Simulation summary

Within HSEsol, AuB (P4/nmm) (on the lattice of IrB) (remark: doubtful) is found to have a Fermi-surface average of vF of 7.737 10⁵ m/s.
PtNiCu2 (P4/mmm, no. 123) was studied in DFT (LDA) (remark: doubtful), where its Fermi-surface average of vF equals 2.486 10⁵ m/s.
L12-ordered Au3Cu was studied in DFT (LDA), where its Fermi-surface average of vF equals 8.191 10⁵ m/s.
V2MoIr (Fm-3m) was studied in r²SCAN+SOC (remark: doubtful), where its Fermi-surface average of vF equals 2.862 10⁵ m/s.